Computed values

NO adsorption complex on O-terminated TiN(111), with the O overlayer continuing the N sublattice at 1 ML and one third of its atoms bonded to H, non-dissociative adsorption, θ = 1.08 nm⁻²; RPBE (remark: an idealized termination; a bond of the surface opens); d$_{min}$(O_ads-Ti_surf): 1.88 Å
adsorbed HCOOH on clean anatase-TiO$_{2}$(101), non-dissociative adsorption, θ = 0.86 nm⁻²; r²SCAN+rVV10; d$_{min}$(O_ads-Ti_surf): 2.12 Å; d$_{min}$(H···O) of O-H···O hydrogen bonds, adsorbate H to acceptor: 1.51 Å; largest O-H bond length change, adsorbed minus free molecule: 0.059 Å; largest C-O bond length change, adsorbed minus free molecule: -0.056 Å; largest C-H bond length change, adsorbed minus free molecule: -0.002 Å